DFT results

At the r2SCAN on r2SCAN+rVV10 geometries level, a free-standing (010) film of 6 cation layers cut from monoclinic (P21/c) Hf0.5Zr0.5O2 (Hf and Zr in alternate planes, with 3 H2O taken up on each face per 27 Å² cell) (remark: the same calculation in r2SCAN+rVV10 missed its lab check) shows a surface energy (mean of both faces, relative to the crystal and free H2O at 0 K) of -0.57 J/m2 and an energy change from the bare film (per H2O taken up, negative if favorable) of -1.127 eV.

At the PBEsol on r2SCAN+rVV10 geometries level, an m-ZrO2 (-101) slab in vacuum (P21/c, 8 cation layers) (biaxially strained by +1.5%, no adsorbates) (remark: not checked against measurements) shows a surface energy (mean of both faces, relative to the equally strained crystal) of 1.26 J/m2, an energy relative to the bulk monoclinic (P21/c) phase without strain of 384.5 meV per cation, an energy of the equally strained crystal that it was cut from relative to the bulk monoclinic (P21/c) phase without strain of 25.7 meV per cation and a magnitude of the difference between its faces' vacuum levels of 0.00 eV.

According to one-shot HSE06 on r2SCAN+rVV10 orbitals and geometries, an m-HfO2 (111) slab in vacuum (P21/c, 5 cation layers) (oxygen replaced with nitrogen on both faces, 1 × (3 out, 2 in) per face per 49 Å² cell) (remark: not checked against measurements) has a surface energy (mean of both faces, relative to the crystal and free NH3 and H2O at 0 K) of 2.99 J/m2, an energy relative to the bulk monoclinic (P21/c) phase and free NH3 and H2O at 0 K of 908.0 meV per cation, an energy change from the bare film (per 3 O replaced by 2 N, taking up NH3 and giving off H2O, negative if favorable) of 4.983 eV and a change in ionisation energy from the bare film (from the bulk band edge, mean of both faces) of -0.72 eV.

According to PBEsol on r2SCAN+rVV10 geometries, a freestanding anatase (I41/amd) TiO2 (110) slab with 6 cation layers (no adsorbates) (remark: not checked against measurements) has a surface energy (mean of both faces) of 1.14 J/m2 and a magnitude of the difference between its faces' vacuum levels of 0.00 eV.

According to one-shot HSE06 on r2SCAN+rVV10 orbitals and geometries, a (010) slab in vacuum with 9 cation layers cleaved from bulk θ-Al2O3 (space group C2/m) (Miller indices referred to a 11.8 × 2.9 × 5.6 Å cell, clean surface) (remark: not checked against measurements) has a surface energy (mean of both faces) of 1.85 J/m2, an energy relative to the bulk α (corundum, R-3c) phase of 456.6 meV per cation and an energy of the crystal that it was cut from relative to the bulk α (corundum, R-3c) phase of 45.1 meV per cation.

At the LDA on r2SCAN+rVV10 geometries level, a substrate-free film of 10 cation layers cut parallel to (11-20) from a wurtzite-type GaN crystal (P63mc) (NH3 adsorbed on both faces, 1 per 29 Å² on each) (remark: not checked against measurements) shows a surface energy (mean of both faces, relative to the crystal and free NH3 at 0 K) of 0.87 J/m2, an energy relative to the bulk wurtzite (P63mc) phase and free NH3 at 0 K of 155.3 meV per cation and an energy change from the bare film (per NH3 taken up, negative if favorable) of -2.093 eV.

According to r2SCAN+rVV10//rev-vdW-DF2, the (321) surface of molybdenum (Mo) [Im-3m] (remark: not checked against measurements) has a surface energy of 3.61 J/m2. Experiment gives Mo (Im-3m) a mean surface energy of 1.96 J/m² (at melting point).